First-principles data

formula	symmetry	system	functional	remark	result	observed
Hf₂Ti₃C₂N₃	Imm2	(001)-plane biaxial strain: +1%	DFT (PBE)	-	volume 11.0 Å³/atom	-
ZrSi₃O₈	C2	-	LAK	doubtful: it includes the strain energy of another functional's geometry	formation energy -3.13 eV/atom	-
Mo₆W	R3̄	(0001)-plane biaxial strain: -1%	DFT (PBEsol)	-	volume 15.3 Å³/atom	-
Al₂GaSb₃	I4̄m2	-	PBE+D3(BJ)	-	shear modulus (Hill average) 30.19 GPa; Young's modulus (Hill average) 76.18 GPa; elastic constant C11 97.48 GPa; elastic constant C12 23.40 GPa; elastic constant C13 39.12 GPa	-
ZnNiSe₂	R3̄m	(0001)-plane biaxial strain: -2.4%	DFT (PBEsol)	-	density of states within about 0.2 eV of the Fermi level 0.529 states/eV per atom; mean Fermi velocity 5.619 10⁵ m/s; energy relative to the unstrained cell 8.542 meV/atom; mean in-plane stress, positive in tension -3.631 GPa	-
Al₃Ga₂InP₆	P31m	-	PBE+D3	-	volume 21.3 Å³/atom	-
CuAu-ordered GaInSb₂	-	-	DFT (r2SCAN)	doubtful	shear modulus (Hill average) 25.18 GPa; Young's modulus (Hill average) 63.56 GPa; elastic constant C11 81.30 GPa; elastic constant C12 20.55 GPa; elastic constant C13 31.69 GPa; elastic constant C33 69.80 GPa	-
NiCoFe₂	P4/mmm	-2.25% [100] uniaxial strain, lateral dimensions fixed	DFT (PBEsol)	-	density of states at the Fermi level 1.221 states/eV per atom; mean Fermi velocity 2.812 10⁵ m/s; spin polarisation near the Fermi level -19.09 %; largest spin moment on one atom 2.423 μB; energy relative to the unstrained cell 4.018 meV/atom; uniaxial stress, positive in tension -4.067 GPa	-
cubic CaF₂	-	-	WC	-	Poisson's ratio (Hill average) 0.290; longitudinal speed of sound in a polycrystal 6.609 km/s; transverse speed of sound in a polycrystal 3.596 km/s; elastic Debye temperature 504.8 K	Poisson's ratio = 0.283 (polycrystal, 298 K, Hill average computed from single-crystal elastic constants), longitudinal speed of sound = 6.679 km/s (295.5 K, Hill average of single-crystal constants), transverse speed of sound = 3.665 km/s (fluorite, 295.5 K, Hill average of single-crystal constants, pulse ultrasonic), Debye temperature = 479 K (calorimetric, high-temperature value from specific heat)
Pd₂Mn	Pnma	+0.5% strain applied along the [001] axis	DFT (PBE)	-	magnetic moment 0.00 μB/atom	-
Cu₂Cs₂Cl₃I₃	Cm	-	AM05+U	-	density of states within about 0.2 eV of the Fermi level 0.364 states/eV per atom; spin polarisation near the Fermi level -48.66 %; largest spin moment on one atom 0.391 μB	-
Cu₂Co	Fm3̄m	-	DFT (PBEsol)	-	magnetic moment 0.53 μB/atom	-